At the DFT (r2SCAN) level, BeSb2Zr6 (P-62m) shows an energy given off on taking up H2 of 1.66 eV per molecule and a mass that the first step takes up as H2 of 0.66 %.
At the DFT (r2SCAN) level, Ge3SiZr5 (P6_3/mcm) (remark: the crystal is unstable) shows an energy given off on taking up H2 of 2.66 eV per molecule.